gaseous AlCl(OSiMe3), name: chloro(trimethylsiloxo)aluminium
functional: r²SCAN-D4//ωB97X-D3(BJ)
remark: not checked against measurements
ionization energy without geometry relaxation: 8.48 eV
adiabatic ionisation energy to the rearranged cation: 6.76 eV
vertical electron affinity: 1.31 eV
AEA: 1.83 eV
first VDE of the corresponding monoanion: 2.40 eV